Simulation summary

Calculations on the reaction Si2H5* → SiH(SiH3)* + H* (decomposition of an adsorbed fragment; the group's H moves to a surface Si atom that is three or more bonds from its site, and its Si atom bonds to a surface Si atom that is bonded to its site) at the two atoms of one dimer (Si-Si2H5 and Si-H) on otherwise clean Si0.5Ge0.5(001)-2×1, strained to the lattice of Si (−2.0%) (2.36 nm² cell) with transition-state theory on r²SCAN+rVV10 (remark: this method missed its lab check on barriers; a lower path may exist; a spin crossing wasn't calculated; a structure isn't fully relaxed; one random arrangement of the alloy) yield a base-10 logarithm of the barrier-crossing rate constant in s⁻¹ at 400 °C of 4.4, a base-10 logarithm of the barrier-crossing rate constant in s⁻¹ at 600 °C of 6.3, a base-10 logarithm of the barrier-crossing rate constant in s⁻¹ at 800 °C of 7.5 and a base-10 logarithm of the barrier-crossing rate constant in s⁻¹ at 1000 °C of 8.4.

Calculations on the etch step (*O)3Si(CH3) + HF(g) + HF(g) → (*O)2SiF(CH3) + *OH + HF(g) (HF breaking the Si-O back bond, with a second HF as the proton's relay) on amorphous SiO2 with 4.1 Si-CH3 per nm² (at the Si that starts bonded to O at 1.62, O at 1.64, O at 1.67 and C at 1.85 Å, whose 1.62 Å bond breaks, 1.45 nm² cell) with transition-state theory on r²SCAN+rVV10 (remark: this method missed its lab check on barriers; may include the release of crowding strain; one patch of a glass that a learned potential made; one site of one small amorphous model) yield a decadic logarithm of the barrier-crossing rate constant in s⁻¹ from the adsorbed state at 25 °C of -0.3, a decadic logarithm of the barrier-crossing rate constant in s⁻¹ from the adsorbed state at 250 °C of 4.5 and a decadic logarithm of the barrier-crossing rate constant in s⁻¹ from the adsorbed state at 600 °C of 6.9.

With transition-state theory on rev-vdW-DF2//r²SCAN+rVV10, we obtain for the etch step (*Si)GeH2Cl + HF(g) + H2O(g) → *SiH + GeH2ClF(g) + H2O(g) (HF breaking the last Ge-Si back bond, with H2O as the proton's relay) on Si(111) capped by a monolayer of H, one on each topmost Si (cell area 1.15 nm²) (remark: r2SCAN+rVV10 missed its lab check on barriers) a common logarithm of the elementary-step rate constant in s⁻¹ at 25 °C, referenced to the adsorbed state of -19.7, a common logarithm of the elementary-step rate constant in s⁻¹ at 250 °C, referenced to the adsorbed state of -6.6 and a common logarithm of the elementary-step rate constant in s⁻¹ at 600 °C, referenced to the adsorbed state of 0.3.